{"compound": "shorted PbTiO₃ FeCAP (P4mm phase, (001) orientation) with SrO-terminated SrRuO₃(001) on both sides", "system": "13 cation planes thick, ending in TiO2, cubic perovskite SrRuO3 strained to fit the film, abrupt single-domain model, polarity named as it started, at the interface that the polarization points away from", "method": "r²SCAN+rVV10", "remark": "not checked against measurements; the film lost most of its polarization as it relaxed", "areal number density of film Ti to electrode Sr contacts [per nm²]": 26.6, "shortest Ti(film)–Sr(electrode) distance [angstrom]": 3.35, "mean contact distance between the film's titanium and the electrode's strontium atoms [angstrom]": 3.35, "areal number density of film Pb to electrode Sr contacts [per nm²]": 6.6, "shortest Pb(film)–Sr(electrode) distance [angstrom]": 3.93, "mean contact distance between the film's lead and the electrode's strontium atoms [angstrom]": 3.93}
{"compound": "shorted BaTiO₃ FeCAP (P4mm phase, (001) orientation) with SrO-terminated SrRuO₃(001) on both sides", "system": "17 cation planes thick, ending in TiO2, at -1% biaxial strain, cubic perovskite SrRuO3 strained to fit the film, abrupt single-domain model, at the interface that the polarization points away from", "method": "r²SCAN+rVV10", "remark": "not checked against measurements", "areal number density of film Ti to electrode Sr contacts [per nm²]": 26.0, "shortest Ti(film)–Sr(electrode) distance [angstrom]": 3.38, "mean contact distance between the film's titanium and the electrode's strontium atoms [angstrom]": 3.38, "areal number density of film Ba to electrode Sr contacts [per nm²]": 6.5, "shortest Ba(film)–Sr(electrode) distance [angstrom]": 3.93, "mean contact distance between the film's barium and the electrode's strontium atoms [angstrom]": 3.93}